First-principles data

Calculations on Ge₇Si (space group Pmm2) with GFN1-xTB (tight binding) (remark: doubtful: the gap is so narrow that the bands may be crossed or inverted) yield a computed E_g^dir of 0.102 eV. With r2SCAN, we obtain for InSn (space group P4/mmm) (ε_[100] = -1%, uniaxial) (remark: doubtful: the k-mesh, or the interpolation on it, may be too coarse) a c of 5.273 Å, a mass density of 7.238 g/cc, an average nearest-neighbor distance ⟨d_NN⟩ of 3.168 Å, a shortest center-to-vertex distance in the Sn coordination polyhedron of 3.168 Å, a longest Sn bond length in the first coordination shell of 3.469 Å and an average transverse strain of 0.264 %. With MACE-MPA-0 (machine-learned potential), we obtain for Ag₂AuIn (space group P4/mmm) (with the lattice vectors of Pd₂AuIn) a lowest zone-center optical phonon frequency (negative if imaginary) of 76.26 1/cm. Calculations on CaY2SnO6 (space group R3) (+4.5% biaxial strain in the (10-10) plane) with PBEsol yield a lowest zone-center optical phonon frequency (negative if imaginary) of 129.5 1/cm. With HSE06, we obtain for C₆Nb₅V (space group P3̄m1) (remark: doubtful: it includes the strain energy of another functional's geometry) an E_form of -0.6 eV atom⁻¹. Calculations on 3R-NbS2 (space group R3m) (-0.5% biaxial strain in the (0001) plane) with r2SCAN yield a DOS within ~0.2 eV of E_F of 0.900 states/eV per atom and an average Fermi velocity of 2.242 10⁵ m/s. With HSE12s, we obtain for CSi₆Sn₃ (space group Imm2) (+1% equibiaxial strain in (001)) a DOS within ~0.2 eV of E_F of 0.096 states/eV per atom, a ΔE vs. the undeformed cell of 1.932 meV atom⁻¹ and an average of the two in-plane principal stresses (tension taken as positive) of 1.468 GPa. Calculations on Mg₅S₃Se₃Zn (space group R3) with MACE-MPA-0 (machine-learned potential) yield an E_form of -1.2 eV atom⁻¹. Calculations on Ag₂AlY₃ (space group P3̄m1) with HSE06 (remark: doubtful: it includes the strain energy of another functional's geometry) yield an E_form of -0.4 eV atom⁻¹. Calculations on BaAuZn2Ga (space group I4mm) with PBEsol+D3 (remark: doubtful: it includes the strain energy of another functional's geometry) yield an E_form of -0.4 eV atom⁻¹. With TM, we obtain for HgInPSe (space group R3m) an E_form of -0.2 eV atom⁻¹. Calculations on Br₂ClNa₃ (space group P3̄m1) with PBEsol+SOC yield an E_form of -1.7 eV atom⁻¹. With HSE06, we obtain for CuKO (space group I4/mmm) (-3% equibiaxial strain in (001)) a computed E_g^dir of 2.958 eV, a ΔE vs. the undeformed cell of 9.405 meV atom⁻¹ and an average of the two in-plane principal stresses (tension taken as positive) of -2.661 GPa. Calculations on Cd₂HgTe₄Zn (space group Pmm2) with LDA yield an E_form of -0.3 eV atom⁻¹. With OFR2, we obtain for LaPt₂TiZn (space group I4̄m2) ((100) biaxial strain, ε_∥ = +2.25%, ε_⊥ = 0) a DOS within ~0.2 eV of E_F of 1.107 states/eV per atom. With MACE-MPA-0 (machine-learned potential), we obtain for Ti5Te (space group Cmmm) (at 8 GPa) a lowest zone-center optical phonon frequency (negative if imaginary) of 102.9 1/cm.